Computed values

PBEsol on r2SCAN+rVV10 geometries gives a free-standing Hf0.5Zr0.5O2 slab (parent phase: polar orthorhombic Pca21, orientation: (101), cation layers: 8) (polar axis c, Hf and Zr in alternate planes, with 1 × (O replaced by N on the positive face and H⁺ added on the negative face) per 37 Å² cell) (remark: not checked against measurements; the bare film is only metastable) a ΔE per added surface charge pair vs. the bare slab (NH3 consumed, H2O released, ΔE < 0 is favorable) of 0.158 eV.
DFT (r2SCAN) predicts that P on In's site near the interface of Al2O3 on In-terminated InP(001) (0.9 Å into the InP from interface 1, the upper cation-terminated (001) face of InP against Al2O3, at a site bonded to 2 O + 2 P) (remark: one site in one model; includes a wider rearrangement of the stack; not converged with the cell's size; the same calculation in HSE06 missed its lab check) has an effective correlation energy U for defect charge q = -1 of 0.19 eV.
r2SCAN+rVV10+SOC gives Sb_Se defect in a free-standing 1T-ZrSe2 monolayer (remark: such values missed their lab check) a transition level ε(0/-) measured from the VBM of 0.34 eV, a transition level ε(0/-) measured down from the CBM of 0.34 eV and a (0/-1) transition level referenced to vacuum of -5.49 eV.
hybrid DFT (HSE06) predicts that interstitial O in the near-interface region of the Al2O3/Ga-terminated GaAs(001) system (0.7 Å into the GaAs from interface 2, the lower cation-terminated (001) face of GaAs against Al2O3, bonded to 4 Al at charge 0, bonded to 2 Al at charge -2) (remark: one site in one model; its depth differs with its charge) has a total spin moment in charge state -2 of 0.00 μ_B, a length of the shortest bond formed by the O atom, with Al, charge state -2 of 1.732 angstrom and an IAO charge of the O atom, charge state -2 of -0.95 e.
r2SCAN with a full core hole predicts that an O atom (neighbours Ga at 1.89 Å (which has 4 O), In at 2.22 Å (6 O), Zn at 2.25 Å (5 O), In at 2.46 Å (6 O), In at 2.54 Å (4 O); 3.01 Å from the defect) at an O vacancy (charge 0; the missing O was bonded to 1 In, 1 Ga and 1 Zn; nearest metals In at 1.8 Å, Ga at 2.5 Å, Zn at 2.6 Å, Zn at 2.7 Å and In at 3.3 Å) in a-In–Ga–Zn–O with cation ratio In:Ga:Zn = 3:2:1 (1 eV broadening, energies calibrated against the measured ZnO peak) (remark: such values missed their lab check; a learned potential made the glass; it may ionize in a larger cell) has an E_onset (O K-edge, σ = 0.25 Mb) of 531.17 eV, an O K-edge XAS centroid (528–548 eV) of 538.15 eV, an E_peak (O K-edge XAS, peak 1 of 4) of 533.5 eV, an O K-edge absorption peak energy (2nd of 4 peaks) of 535.5 eV, an O K-edge absorption peak energy (3rd of 4 peaks) of 537.4 eV and a photon energy of the 4th of 4 absorption maxima at the oxygen K edge of 541.2 eV.
harmonic transition-state theory on optB88-vdW//rev-vdW-DF2 predicts that the reaction Ti(CH3)2(Cp)* → Ti(CH3)2* + (Cp)* on Si/Ti-terminated Ti5Si3(0001) (remark: the same calculation in rev-vdW-DF2 missed its lab check on barriers; the program warned about an electronic state; the saddle has no imaginary mode on a rigid slab; the barrier may be far too high, as the path may not begin at the reactant's lowest pose; an earlier saddle may be higher) has a decadic logarithm of the forward rate coefficient in s⁻¹ at 200 °C of 6.2, a decadic logarithm of the forward rate coefficient in s⁻¹ at 300 °C of 7.4, a decadic logarithm of the forward rate coefficient in s⁻¹ at 400 °C of 8.2 and a log10 of the backward rate constant in site⁻¹ s⁻¹ at 300 °C and unit coverages of 7.1.
DD-r2SCAN gives Al on Si's site next to O on C's site in 3C-SiC (F-43m) (in its lowest form at each charge) (remark: not checked against measurements) a lowest principal value of the force dipole tensor at defect charge q = +1, Fermi level at the top of the valence band (positive when it dilates the crystal) of 0.9 eV, a second-largest principal value of the elastic dipole tensor P_ij at q = +1 with the Fermi level at the valence band edge (positive sign for expansion) of 1.5 eV and a largest elastic dipole eigenvalue at charge +1, Fermi energy at the valence-band maximum (positive if the lattice expands) of 1.5 eV.
RPBE gives a periodically ordered alloy containing 1 C_In per 8 In lattice sites in InP (F-43m) (R3m In7CP8 cell, zero net charge, [111] tensile loading, transverse and shear stresses relaxed) (remark: may be of another magnetic state; the cell distorts with no load, and only one orientation of that was followed) a tensile Cauchy stress σ at a strain of 15% of 6.35 GPa, a tensile Cauchy stress σ at a strain of 16.2% of 6.27 GPa and a tensile Cauchy stress σ at a strain of 17.5% of 5.96 GPa.
optB88-vdW//rev-vdW-DF2 predicts that the dissociation of adsorbed (CH3)3CNH2 into adsorbed CH3C(CH2)(CH3)NH2 and H on CO-precovered Mo(110) (10.7 CO per nm²) (cell cross-section 1.12 nm^2) (remark: the same calculation in rev-vdW-DF2 missed its lab check on clean surfaces' barriers; any barrier to entering the layer is left out) has a transition-state level on the energy profile, with the gas-phase reactant as zero of 0.49 eV.
hybrid DFT (HSE06) gives the (H(i)–V(Hf)) defect complex in monoclinic HfO2 (total spin moment of 0 μB in the +1 charge state and 1 μB in the 0 charge state, with a metastable structure in the 0 charge state) (remark: a lower electronic state was found; the host also self-traps holes; such energies were too low in their lab check) a Franck-Condon photoionization energy for hole release from charge +1 of 5.68 eV.
r2SCAN+rVV10//rev-vdW-DF2 gives the conversion of adsorbed N2H4 to adsorbed NH2NH plus adsorbed hydrogen on Ir(211) covered beforehand by 1.6 hfac per nm² (1.82 nm² cell, hfac: hexafluoroacetylacetonate) (remark: the same calculation in rev-vdW-DF2 missed its lab check on clean surfaces' barriers; the clean surface's cell may differ in width) a change in transition-state energy from the clean surface, with both energies relative to the gas of -0.31 eV.
hybrid DFT (HSE06) gives a Si dangling bond (backed by two Si and one Ge, a model of the Pb1 centre) with added H near the interface of SiO2/Si0.75Ge0.25(001) strained to Si (at a depth of 1.0 Å in the Si0.75Ge0.25 from interface 1) (remark: one site in one model) a total spin moment in charge state 0 of 0.00 μ_B.
DFT (r2SCAN) gives the (Zn(Ga)–Si(Ga)) defect complex in CuAu-type InGaAs2 (ordered alloy, ground-state structure in each charge state) (remark: not checked against measurements) an algebraically smallest eigenvalue of P_ij, the elastic dipole tensor, in the 0 charge state (positive if the crystal expands) of -2.1 eV, a middle principal value of the elastic dipole tensor P_ij at q = 0 (positive = expands the crystal) of -1.9 eV and a largest eigenvalue of the defect force-dipole tensor at charge 0 (positive when the defect expands the lattice) of -1.8 eV.
rev-vdW-DF2 on r2SCAN+rVV10 geometries predicts that the reaction As-Se + HF → As-F + H-Se of one molecule with one As-Se bond in amorphous As2Se3 (at the bond with the lowest transition state found) (remark: barely checked against measurements; a learned potential made the glass; probably about 0.2 eV too low, to judge by coupled cluster on molecules) has a barrier to reaction from the molecule's energetically most favourable state beside the bond of 0.69 eV.
transition-state theory on HSE06-D3(BJ)//r2SCAN+rVV10 with a ωB97M-V cluster correction predicts that the etch step (*Ge)2(*GeH)Si(OH) + HF(g) + HF(g) → (*Ge)(*GeH)SiF(OH) + *GeH + HF(g) (HF breaking the Si-Ge back bond, with a second HF as the proton's relay) on Si0.5Ge0.5(100), with OH on each dimer's Si and H on its Ge, on alternate sides of the row (at the Si that starts bonded to O at 1.66, Ge at 2.39, Ge at 2.39 and Ge at 2.46 Å, whose 2.39 Å bond breaks, 1.22 nm² cell) (remark: r2SCAN+rVV10 missed its lab check on barriers; one random arrangement of the alloy) has a decadic logarithm of the barrier-crossing rate constant in s⁻¹ from the adsorbed state at 25 °C of -14.2, a decadic logarithm of the barrier-crossing rate constant in s⁻¹ from the adsorbed state at 250 °C of -2.7 and a decadic logarithm of the barrier-crossing rate constant in s⁻¹ from the adsorbed state at 600 °C of 3.5.
PBEsol (partly with r2SCAN force constants) + T-matrix and Boltzmann transport gives the Mo(In) defect in hexagonal InN (defects of charge +3 at 1 × 10²⁰ cm⁻³, no scattering by free electrons or holes) (remark: the same calculation in r2SCAN missed its lab check on dopants that give free carriers; the change in the bonds probably reaches beyond the atoms calculated; from a small supercell, whose images affect the defect strongly; the host's gap nearly or wholly closes in this functional) an average defect scattering rate of 0.5 THz phonons from mass contrast alone of 0.00058 ns⁻¹, an average defect scattering rate of 1 THz phonons from mass contrast alone of 0.0095 ns⁻¹, an average defect scattering rate of 1.5 THz phonons from mass contrast alone of 0.052 ns⁻¹, an average defect scattering rate of 2 THz phonons from mass contrast alone of 0.20 ns⁻¹, an average defect scattering rate of 3 THz phonons from mass contrast alone of 2.1 ns⁻¹ and an average defect scattering rate of 4 THz phonons from mass contrast alone of 3.5 ns⁻¹.
PBEsol on r2SCAN geometries gives the Au(B) defect in ZrB2 (P6/mmm) (rich limits from the elemental reference phases or the onset of spontaneous vacancy formation, neglecting secondary compound phases) (remark: not checked against measurements; may not be converged with the cell's size) a solution energy of Au under Zr-rich conditions, relative to bulk Au of 3.20 eV and a solution energy of Au under B-rich conditions, relative to bulk Au of 4.82 eV.
LAK on r2SCAN geometries gives cubic SrTiO3:Ta (Pm-3m) with Ta_Ti on 3.7% of Ti sites, 6.2×10²⁰ cm⁻³ (neutral dopants in a periodic supercell, undoped r2SCAN lattice parameters, without SOC) (remark: not checked against measurements; forms that distort the whole host were lower) a free electrons per dopant of 1.
DFT (r2SCAN) gives heavily arsenic-doped ZnO (P63mc, 6.25% of the zinc replaced, 2.6×10²¹ dopant atoms/cm³) (periodic neutral dopants, r2SCAN lattice of the undoped material, dopant site symmetry m, SOC not included) (remark: not checked against measurements) a Fermi level referenced to the CBM in the charged, jellium-compensated undoped cell with as many conduction electrons of 1.785 eV.
PBEsol on r2SCAN geometries predicts that Os migration by the interstitial mechanism in TiSi2 (Cmcm) (axes a < c < b) (remark: not checked against measurements) has an E_m along [100] of 3.25 eV, an upper limit of the migration energy within the (010) plane of 3.38 eV, an upper bound on the barrier to 3D long-range migration, E_m of 4.57 eV and a solution energy at the highest saddle point, relative to bulk Os of 5.18 eV.
DFT (LDA) predicts that rutile-structured TiO2 with Ti-site co-substitution of 2 Mg and 4 Sb per 12-f.u. supercell (lowest arrangement found, stress-free, space group Pmmn, the ideal rutile cell's axes a ≤ b, single domain at 0 K and fixed strain) (remark: the same calculation in r2SCAN+rVV10 missed its lab check; undoped rutile TiO2 comes out much too soft) has a static relative permittivity ε_r (lowest principal value) of 21.2, a median eigenvalue of the static permittivity tensor ε_s of 31.9 and a maximum principal static relative permittivity of 33.9.
DFT-PBEsol predicts that Ti substituting for Al at the Σ9 (221)[1-10] symmetric tilt grain boundary in CsCl-type RuAl (1.25 solute atoms per nm²) (remark: not checked against measurements; the solute's site lies off the boundary plane) has a segregation energy relative to the equivalent site in bulk RuAl (negative if bound), most stable site of 0.06 eV.
DD-PBE0 on HSE06 geometries gives the (V(Ga)–Zn(Ga)) defect complex in wurtzite GaN (P6_3mc) (charge -1, spin 3/2, about C1 symmetry, nucleus: N with 2 Ga at 1.90 Å and 1 Zn at 1.97 Å, with the most spin) an isotropic part of the nitrogen-14 hyperfine tensor of 10.9 MHz, a ¹⁴N anisotropic hyperfine constant b (A∥ = a + 2b) of 12.3 MHz, a quadrupolar coupling constant C_Q for nitrogen-14 of 4.24 MHz and a ∫(ρ↑ − ρ↓) dV over the atom's Voronoi cell of 0.819 electrons.
RPBE//r2SCAN+rVV10 gives the reaction Sc(acnac)2* + F* → Sc vacancy + ScF(acnac)2(g) (acnac = 4-iminopent-2-en-2-olate) at a top Sc atom (originally bonded to 5 F) on (100) ScF3 at the fivefold site (1.62 nm^2 surface supercell) (remark: not checked against measurements; a state may be metastable; includes a rearrangement of the surface; the vacancy's form may be peculiar to r2SCAN+rVV10) an etch product desorption energy of 1.87 eV.